Simulation summary

When rhombohedral Pt3Ru2 (R-3m) (+1.6% (0001) biaxial strain) is calculated with PET-OMat-S (machine-learned potential), the frequency of the lowest Γ-point optical mode (negative values denote imaginary frequencies) is 54.09 cm⁻¹.
When ScAuO2 (R-3m) (+2% biaxial strain in the (0001) plane) is calculated with mBJ, the calculated band gap is 2.6 eV.
We ran DFT (r2SCAN) on orthorhombic AgPdSrBa (Amm2) (+2% (001) biaxial strain) and found that its longest Sr–neighbour distance in the first coordination sphere is 3.481 angstrom and its εzz (z normal to the (001) plane) is -1.926 %.
When Mg3Cu2In (P4/mmm) (+1.5% biaxial strain in the (001) plane) is calculated with PET-MAD-S 1.6 (machine-learned potential), the volume per atom is 18 Å³ per atom.
We ran TPSSh on tetragonal Ga2AlPAs2 (I-4m2) (+2% strain applied along the [100] axis) and found that its calculated band gap is 1.9 eV.
When C40 CrSi2 (P6_222) is calculated with DFT (LDA), the frequency of the lowest Γ-point optical mode (negative values denote imaginary frequencies) is 211.8 cm⁻¹.
When monoclinic Nb2Mg2O7 (C2/m) is calculated with HSE06+BSE, the EB of the lowest-lying direct exciton is 1.148 eV, the energy of the first bright exciton is 3.961 eV and the refractive index at 589 nm including excitonic effects is 2.034.
When RhTeS2 (C2/m) (+0.8% biaxial strain in the (001) plane) is calculated with DFT (PBEsol), the frequency of the lowest Γ-point optical mode (negative values denote imaginary frequencies) is 61.72 cm⁻¹.
When Sc2Rh2Zn (Immm) is calculated with MACE-MPA-0 (machine-learned potential), the frequency of the lowest Γ-point optical mode (negative values denote imaginary frequencies) is 88.71 cm⁻¹.
We ran DFT (r2SCAN) on rhombohedral HgCd4S4Se (R3m) and found that its frequency of the lowest Γ-point optical mode (negative values denote imaginary frequencies) is 19.32 cm⁻¹, its orientation-averaged phonon thermal conductivity at 300 K is 1.979 W/mK, its lattice thermal conductivity perpendicular to the c axis at 300 K is 2.539 W/mK and its κl,avg (300 K, no isotope scattering) is 2.027 W/mK.
When trigonal Zr2S2SeTe (P3m1) is calculated with rVV10, the volume per atom is 26 Å³ per atom.
We ran DFT (r2SCAN) on hexagonal Sc2SeS (P6_3/mmc) and found that its room-temperature resistivity is 43 μΩ cm.
When Ga2Al3As5 (C2) is calculated with DFT (r2SCAN), the B0 is 75 GPa.
When TlLiCd3O4 (Cm) is calculated with hybrid DFT (HSE06), the frequency of the lowest Γ-point optical mode (negative values denote imaginary frequencies) is -33.93 cm⁻¹.
We ran N12 on tetragonal ZnIrBa2N (P4/mmm) (+2% strain applied along the [110] axis) (remark: without LO-TO splitting) and found that its maximum zone-center phonon frequency (no LO-TO splitting) is 856 cm⁻¹.
When CsKAuP (P21/m) is calculated with AK13 (remark: doubtful), the hole effective mass (harmonic mean over directions) is 3.063 m0.
We ran DFT (r2SCAN) on orthorhombic CdZnCa2Ba2S6 (Amm2) and found that its hole effective mass (harmonic mean over directions) is 0.657 m0 and its highest Γ-point phonon frequency of the simulation cell is 317.1 cm⁻¹.
We ran DFT (LDA) on Cs2RbTlCl4 (I4/mmm) and found that its calculated band gap is 3.8 eV.
When tetragonal LaBaS2F (P4/nmm) (-1% (100) biaxial strain) is calculated with PET-OMat-S (machine-learned potential), the volume per atom is 26 Å³ per atom.
We ran vdW-DF-C09 on CoPt5 (P4/mmm) and found that its electronic DOS in a window of about ±0.2 eV centered on the Fermi energy is 1.413 states/eV per atom, its spin polarization ratio near the Fermi energy is -9.82 % and its maximum site-projected spin moment is 1.931 Bohr magnetons.
When orthorhombic InSc2YN4 (Cmmm) is calculated with PET-OMAD-S (machine-learned potential), the volume per atom is 12 Å³ per atom.
When trigonal Ni2ScP2 (P-3m1) is calculated with SCAN+rVV10, the volume per atom is 14 Å³ per atom.
When orthorhombic Sn3CdRh2 (Fmmm) is calculated with hybrid DFT (HSE06), the calculated band gap is 0.0 eV.
When SiC2N4 (Pn-3m) is calculated with TPSSh, the calculated lowest direct bandgap is 5.265 eV.
When hexagonal SrO (P6_3/mmc) (P63/mmc before relaxation) is calculated with DFT (r2SCAN), the shear modulus (VRH average) is 25.85 GPa, the Hill-averaged Young's modulus is 69.60 GPa, the total energy with respect to the NaCl-type structure is 86.77 meV/atom and the isotropic Poisson ratio (VRH) is 0.346. Experiment gives SrO (Fm-3m) a shear modulus of 58.7 GPa and a Young's modulus of 146.9 GPa (240 K, Hill average of single-crystal elastic constants). Experiment gives SrO (phase not stated) a Poisson's ratio of 0.208 (80 K, Hill average of single-crystal elastic constants).
When AgPd (P4/nmm) (2 + 2 superlattice) is calculated with CHGNet 0.3.0 (machine-learned potential), the volume per atom is 17 Å³ per atom.
We ran hybrid DFT (HSE06) on tetragonal SrGeP (P4/nmm) and found that its volume per atom is 26 Å³ per atom.
When orthorhombic Ga2AsSb (Pmm2) is calculated with PET-MAD-S 1.6 (machine-learned potential), the orientation-averaged phonon thermal conductivity at 300 K is 17.89 W/mK and the κl,avg (300 K, no isotope scattering) is 18.20 W/mK.
When FrPtF6 (R-3m) (+1% biaxial strain in the (0001) plane) is calculated with vdW-DF-cx, the electronic DOS in a window of about ±0.2 eV centered on the Fermi energy is 1.679 states/eV per atom.
We ran DFT (PBEsol) on orthorhombic Hg3STe2 (Imm2) (remark: without LO-TO splitting) and found that its maximum zone-center phonon frequency (no LO-TO splitting) is 244 cm⁻¹.
We ran DFT (PBEsol) on tetragonal CdNa3H5 (I4/mcm) and found that its B0 is 23 GPa.
We ran r²SCAN+rVV10 on SnSe2 (R-3m) (at 4.5 GPa) and found that its lattice parameter along the a axis is 3.758 angstrom, its c lattice constant is 17.63 angstrom, its crystal density is 6.394 g/cm3, its avg. NN distance rNN is 2.678 angstrom, its minimum distance from Se to its nearest neighbors is 2.678 angstrom and its longest Se–neighbour distance in the first coordination sphere is 2.678 angstrom. Measurements on SnSe2 (trigonal, P-3m1) at ambient pressure find a density of 6.01 g/cm³.